Computed values

| Crystal | Space group | Functional | Shear modulus G [GPa] | Young's modulus (Y) [GPa] |
|---|---|---|---|---|
| CuNa2Sb | Cmcm | r²SCAN+rVV10 | 17 | 43 |
| Ba2ZnSe3 | Pnma | r2SCAN | 23 | 57 |
| InAgGeSe4 | I-4 | r²SCAN+rVV10 | 18 | 47 |
| Sn4Pb11AgTe16 | I4/mmm | PBEsol | 21 | 55 |
| Mg2Rb2S3 | C2/m | r2SCAN | 15 | 38 |
| Ga2MgO4 | P2_1/c | r2SCAN | 33 | 90 |
| KSbTe2 | R-3m | r²SCAN+rVV10 | 18 | 46 |
| B1 ThSe | - | r2SCAN | 30 | 82 |
| Al24TiB7N32 | P1 | r2SCAN | 122 | 305 |
| CdAu2Mg3 | P-3m1 | r2SCAN | 31 | 83 |
| chalcopyrite MgSiAs2 | I-42d | r²SCAN+rVV10 | 32 | 82 |
| Y2CaTe4 | P2/m | r2SCAN | 23 | 57 |